First-principles data

a mean-field microkinetic model on optB88-vdW//rev-vdW-DF2 (worse than guessing on published processes) run on thermal ALD of Rh on Rh(111) from [RhCl(PF3)2]2, then chd, doses: 10 Pa for 2 s then 100 Pa for 10 s, with 5 s purges, chd: 1,3-cyclohexadiene (remark: this model missed its lab check; no growth of Rh, with solid C favoured; that may be false, as this functional puts deposition too far uphill; a gap in growth may be false, as a full layer can jam in the model) finished: net per-cycle Rh growth at 300 °C = 0.00 atoms/nm², net per-cycle Rh growth at 400 °C = 0.00 atoms/nm²